First-principles data

Task: estimate the r2SCAN+rVV10 result for the reaction HfCl4 → HfCl3* + Cl* at a full inhibitor layer of (dimethylamino)trimethylsilane (bound by SiMe3(NMe2) → SiC5H14N* + ½ H2; 1.9 per nm²), less one molecule per cell, on clean ruthenium (0001) surface (slab cell with a surface area of 1.57 nm²).
Answer: reacting Hf-Cl distance at the transition state 3.27 Å, reacting Hf-Ru distance at the transition state 2.48 Å and reacting Cl-Ru distance at the transition state 2.51 Å